NiAl-on-NiAl(100) thermal ALD (Al-terminated starting surface, Ni(CO)4 pulse, then Al(CH3)3 pulse, then H2 pulse) (doses: 10 Pa for 2 s then 100 Pa for 10 s then 100 Pa for 10 s, with 5 s purges) was studied in a mean-field microkinetic model on rev-vdW-DF2 (worse than guessing on published processes) (remark: this model missed its lab check; growth from the precursor alone may be false; the model has no sink for the precursor's carbon, so any that stays limits growth; saturation is unsure, as dense layers rebuild the surface; no growth of NiAl, with solid C favoured; that may be false, as this functional puts deposition too far uphill; the precursor alone deposits more if its residues can form a compound; not yet steady), where its net growth per cycle (GPC) of Al at 100 °C equals 0.013 atoms/nm² and its net growth per cycle (GPC) of Ni at 100 °C equals 0.0077 atoms/nm².
Within a mean-field microkinetic model on optB88-vdW//rev-vdW-DF2 (worse than guessing on published processes), thermal ALD of ZrAl3 on Al-terminated D023-ZrAl3(110) from ZrCpCl3, then AlI3, then H2 (doses: 10 Pa for 2 s then 100 Pa for 10 s then 100 Pa for 10 s, with 5 s purges) (remark: this model missed its lab check; the model has no sink for the precursor's carbon, so any that stays limits growth; saturation is unsure, as dense layers rebuild the surface; etching, with solid C favoured; that may be false, as this functional puts deposition too far uphill; the amount may depend on the film's assumed reach) is found to have a net growth per cycle (GPC) of Al at 400 °C of -11 atoms/nm² and a net growth per cycle (GPC) of Zr at 400 °C of -3.8 atoms/nm².
the thermal ALD process for Ni2Al3 with Ni(CH2CHCH2)2 as the first precursor and AlH(CH3)2 as the second reactant on Al-terminated Ni2Al3(10-11) (doses: 10 Pa for 2 s then 100 Pa for 10 s, with 5 s purges) was studied in a mean-field microkinetic model on optB88-vdW//rev-vdW-DF2 (worse than guessing on published processes) (remark: this model missed its lab check; growth from the precursor alone may be false; the precursor already loosens a ligand as it lands; the model has no sink for the precursor's carbon, so any that stays limits growth; the cycles deposit an excess of the co-reactant's metal, off the film's composition, with solid C favoured; the co-reactant alone keeps depositing its own metal), where its net growth per cycle (GPC) of Al at 300 °C equals 30000 atoms/nm², its net growth per cycle (GPC) of Ni at 300 °C equals 3.2 atoms/nm², its net growth per cycle (GPC) of Al at 400 °C equals 110000 atoms/nm² and its net growth per cycle (GPC) of Ni at 400 °C equals 3.9 atoms/nm².
thermal ALD of RuAl on Al-terminated RuAl(100) from Ru(CO)5, then Al(CH3CH(CH2)CH3)3 (doses: 10 Pa for 2 s then 100 Pa for 10 s, with 5 s purges) was studied in a mean-field microkinetic model on optB88-vdW//rev-vdW-DF2 (worse than guessing on published processes) (remark: this model missed its lab check; growth from the precursor alone may be false; the model has no sink for the precursor's carbon, so any that stays limits growth; no growth of RuAl, with solid Al2O3 favoured; that may be false, as this functional puts deposition too far uphill; the co-reactant alone keeps depositing its own metal), where its net growth per cycle (GPC) of Al at 200 °C equals 0.00 atoms/nm², its net growth per cycle (GPC) of Ru at 200 °C equals 0.00 atoms/nm² and its net growth per cycle (GPC) of Al at 300 °C equals 0.012 atoms/nm².
thermal ALD of CuAl2 on Al-terminated θ-CuAl2(001) from [CuI]3, then Al(CH3)3, then H2 (doses: 10 Pa for 2 s then 100 Pa for 10 s then 100 Pa for 10 s, with 5 s purges) was studied in a mean-field microkinetic model on optB88-vdW//rev-vdW-DF2 (worse than guessing on published processes) (remark: this model missed its lab check; growth may be false or begin too cold, as the functionals may put it too far downhill; growth from the precursor alone may be false; saturation is unsure, as dense layers rebuild the surface; unlimited, CVD-like growth from an endless supply of gas, off the film's composition, with solid C favoured; not yet steady), where its net growth per cycle (GPC) of Al at 300 °C equals 0.75 atoms/nm² and its net growth per cycle (GPC) of Cu at 300 °C equals 2.2 atoms/nm².